LaAlInN3 (P3m1); PBEsol (remark: without LO-TO splitting); ω_max(Γ) 575 cm^-1
Ge7C (P-43m); PBEsol (remark: without LO-TO splitting); ω_max(Γ) 489 cm^-1
rutile NiF2 (P42/mnm); MACE-MPA-0 (machine-learned potential) (remark: without LO-TO splitting); ω_max(Γ) 469 cm^-1
MoSSe, 2D sheet; CHGNet 0.3.0 (machine-learned potential) (remark: without LO-TO splitting); ω_max(Γ) 409 cm^-1